Calculated properties

a Ra2PdO3(010) slab [Immm, orthorhombic] (8.2 Å thick layer) was studied in MGGAC, where its ionization energy equals 3.01 eV.
A neutral Ti vacancy (site 2 of 3) in ZrTi5C6 [P-3m1] (48-atom cell, from the pure elements) was studied in r2SCAN+rVV10 (remark: doubtful: the cell's symmetry or starting geometry may have kept it from a lower structure), where its formation energy equals 9.83 eV.
Within PBEsol, stannite Ag2CdGeSe4 is found to have a bulk modulus B_0 of 56 GPa.
MgSc5Ir4 [P4/mmm] was studied in r2SCAN, where its average volume per atom equals 18.4 Å3/atom.
Within rMS-RPBEl, In substituting for Sr in Sr2AlNbO6 [Fm-3m] (1 in 8) (remark: doubtful: it includes the strain energy of another functional's geometry) is found to have a substitution energy E_sub of 5.78 eV.
Nb3CoBi [P21/m, monoclinic] was studied in PET-OMat-S (machine-learned potential), where its bulk modulus B_0 equals 125 GPa.
Within r2SCAN+rVV10, a Ti substitutional on In in Li2InAlSe4 [I-42m, tetragonal] (substituted fraction x = 1/4) is found to have a net spin magnetic moment per cell of 1 μB and a largest on-site spin moment of 0.875 μB.
Within r2SCAN, Ti4NiCu [P4/mmm, tetragonal] is found to have a stiffness matrix element C33 of 172.9 GPa, a stiffness matrix element C44 of 83.51 GPa, a Poisson's ratio (Hill) of 0.312, a v_L (polycrystal) of 6.179 km s⁻¹, a polycrystalline transverse sound velocity of 3.228 km s⁻¹ and a θ_D^el of 437.7 K.
Within PBEsol, Fe2Co [P-3m1, trigonal] is found to have a magnetization M of 2.28 Bohr magnetons per atom.
Within r2SCAN+D3(BJ), a two-dimensional structure of beta-As2Te3 (1 layer thick) is found to have an E_vac − E_CBM of 4.24 eV.
Hg3CdSe2Te2 [Cm, monoclinic] was studied in r2SCAN, where its average volume per atom equals 32.4 Å3/atom.
Within PBEsol, a sheet of Co2TeO3Cl2 is found to have an E_vac − E_CBM of 5.90 eV.
Within r2SCAN, a K2NbCl6(0001) slab [P-3m1, trigonal] (11.3 Å thick layer) is found to have a DOS near E_F (about ±0.2 eV) of 1.137 states/eV per atom.
A (111) surface slab of VRu3 (~9 Å thick, outermost Ru replaced by Ni) was studied in PBEsol+DMFT, where its max. long-lived d moment (PM state) equals 0.369 μB, its largest instantaneous d-electron local moment equals 1.971 μB and its quasiparticle mass enhancement equals 1.438.
Within r2SCAN, a PtCu2(110) slab [I41/amd, tetragonal] (7.8 Å thick layer) is found to have a mean nearest-neighbour (NN) spacing of 2.513 Å, a z_max − z_min of the slab's atomic positions of 6.367 Å and a minimum nearest-neighbour distance of 2.437 Å.
A two-dimensional structure of MgAl2Se4 was studied in PBEsol, where its E_vac − E_CBM equals 3.64 eV.
An Ag substitutional on Al in chalcopyrite CuAlSe2 [I-42d, tetragonal] (substituted fraction x = 1/8) was studied in r2SCAN+D3(BJ)-ATM (remark: doubtful: it includes the strain energy of another functional's geometry), where its substitution energy E_sub equals 2.67 eV.
AlNbO4 [P21212, orthorhombic] was studied in DD-RSH-CAM, where its calculated maximum gap around the Fermi energy equals 4.760 eV and its calculated energy gap between occupied and unoccupied states equals 4.760 eV.
Within HSE06, an In3Se2(100) slab [Fdd2, orthorhombic] (12.1 Å thick layer) (remark: doubtful: it includes the strain energy of another functional's geometry) is found to have an E_surf of 0.11 J/m².
an Ag6Al(0001) slab [R-3, rhombohedral] (11.6 Å thick layer) was studied in r2SCAN, where its E_surf equals 0.95 J/m².
a Cd2Mn3O8(110) slab [C2/m, monoclinic] (10.0 Å thick layer) was studied in HISS (remark: not the ground state), where its largest on-site spin moment equals 2.805 μB.
A Cu substitutional on Ag (site 1 of 3) in Ba2Ag4Ga3Al [C222, orthorhombic] (substituted fraction x = 1/12) was studied in r2SCAN (remark: doubtful: it includes the strain energy of another functional's geometry), where its substitution energy E_sub equals 0.12 eV.
MgHf2Ni4Al [P-3m1, trigonal] was studied in SevenNet-l3i5 (machine-learned potential), where its heat of formation equals -0.48 eV/atom.
The (001) surface of YGe [I41/amd] (10.6 Å film) was studied in r2SCAN+rVV10, where its DOS near E_F (about ±0.2 eV) equals 0.700 states/eV per atom.
BaMg2PtAu [I4mm, tetragonal] was studied in HSEsol, where its calculated band gap E_g equals 0.00 eV.
A neutral Pb antisite on the Fe site in Ba3Fe2PbO9 [P-3m1, trigonal] (30-atom supercell, elemental reference states) was studied in OFR2 (remark: doubtful: it includes the strain energy of another functional's geometry), where its formation energy equals 1.58 eV.
The (101) surface of MgScNi [P4/mmm] (9.1 Å film) was studied in PBEsol, where its electron work function equals 3.61 eV.
Within SCAN+rVV10, a MgYSn2(100) slab [I4/mmm, tetragonal] (4.5 Å thick layer) is found to have an electron work function of 3.30 eV.
PtGe2 [Fm-3m, cubic] was studied in MACE-MPA-0 (machine-learned potential), where its lowest zone-centre optic mode frequency (negative when imaginary) equals 142.8 1/cm.
Ru5Rh [C2/m] was studied in r2SCAN, where its lattice parameter a equals 9.740 Å, its unit cell dimension b equals 2.702 Å and its c equals 12.69 Å.
Within PET-OMat-S+D3(BJ) (machine-learned potential), a Li substitutional on Si in β-SiC (substituted fraction x = 1/27) is found to have a substitution energy E_sub of 5.49 eV.
The (100) surface of Fe4ZnGa [C2/m] (7.0 Å film) was studied in PBEsol (remark: doubtful: the cells may differ in a second way, such as a distortion that only some of them made, so their differences needn't come from the stated change), where its magnetization M equals 0.43 Bohr magnetons per atom.